LaNiRuSi2 [I-4m2, #119], lattice fixed to that of LaNiRuGe2; DFT-r2SCAN; average nearest-neighbor distance: 2.552 Å; average distance from the Si site to its 4 nearest neighbors: 2.375 Å
cubic BaMoO3, (001) in-plane biaxial strain of +3.6%, no out-of-plane cell relaxation; DFT-r2SCAN; average nearest-neighbor distance: 2.226 Å; minimum first-shell distance around O: 2.019 Å; first-shell O bond distance (max.): 2.092 Å
Ba3SrNb2O9 [P-3m1, #164], (0001) in-plane biaxial strain of +2.4%, no out-of-plane cell relaxation; DFT-r2SCAN; average nearest-neighbor distance: 2.188 Å; minimum first-shell distance around Nb: 1.898 Å; first-shell Nb bond distance (max.): 1.898 Å
Al3NP2 [P-4m2], +3% uniaxial strain along [001], other dimensions held; DFT-r2SCAN; average nearest-neighbor distance: 2.185 Å; minimum first-shell distance around N: 2.037 Å; first-shell N bond distance (max.): 2.041 Å
Ti2Ru3Bi2 [R3m, #160], lattice fixed to that of Ti2Ru3Sb2; DFT-HSE06; average nearest-neighbor distance: 2.624 Å; mean first-shell distance at the Bi site: 2.878 Å
VMoSSe3 [P3m1], on the lattice of TaMoSSe3; r2SCAN+D3(BJ); average nearest-neighbor distance: 2.483 Å; average distance from the V site to its 6 nearest neighbors: 2.493 Å
InAl2NP2 [I-4m2, #119], applied [100]–[001] shear of +2.25%; DFT-r2SCAN; average nearest-neighbor distance: 2.201 Å; minimum first-shell distance around In: 2.474 Å; first-shell In bond distance (max.): 2.485 Å
Ni3SnN [Pm-3m, #221], (111) in-plane biaxial strain of +3%, no out-of-plane cell relaxation; DFT-r2SCAN; average nearest-neighbor distance: 2.130 Å; minimum first-shell distance around N: 1.972 Å; first-shell N bond distance (max.): 1.972 Å
Ga3Al2As3P2 [Cm, #8], applied [001]–[010] shear of +2.25%; DFT-HSE06; average nearest-neighbor distance: 2.393 Å; minimum first-shell distance around Ga: 2.370 Å; first-shell Ga bond distance (max.): 2.461 Å
CuInGa4S8 [P-42m, #111], lattice fixed to that of CuInGa4Se8; DFT-r2SCAN; average nearest-neighbor distance: 2.364 Å; average distance from the S site to its 3 nearest neighbors: 2.393 Å
Ba2STe [R-3m, #166], lattice fixed to that of Pb2STe; DFT-PBEsol; average nearest-neighbor distance: 3.033 Å; average distance from the Ba site to its 6 nearest neighbors: 3.087 Å
Ga3AlN3As [Pm, #6], (001) in-plane biaxial strain of +2.4%, no out-of-plane cell relaxation; DFT-r2SCAN; average nearest-neighbor distance: 2.036 Å; minimum first-shell distance around As: 2.305 Å; first-shell As bond distance (max.): 2.380 Å
NbRuCo2 [P4/mmm, #123], applied [001]–[110] shear of +1.5%; DFT-r2SCAN; average nearest-neighbor distance: 2.604 Å; minimum first-shell distance around Ru: 2.604 Å; first-shell Ru bond distance (max.): 2.632 Å
Mg2RuGa3 [R-3m, #166], (0001) in-plane biaxial strain of -3%, no out-of-plane cell relaxation; DFT-r2SCAN; average nearest-neighbor distance: 2.662 Å; minimum first-shell distance around Ga: 2.537 Å; first-shell Ga bond distance (max.): 3.016 Å
ZrNb2Mo3 [P4/mmm], on the lattice of TiNb2Mo3; DFT-r2SCAN; average nearest-neighbor distance: 2.752 Å; average distance from the Zr site to its 8 nearest neighbors: 2.820 Å
Au5Ag [P-62m, #189], applied [0001]–[11-20] shear of +2.25%; DFT-r2SCAN; average nearest-neighbor distance: 2.896 Å; minimum first-shell distance around Au: 2.896 Å; first-shell Au bond distance (max.): 2.969 Å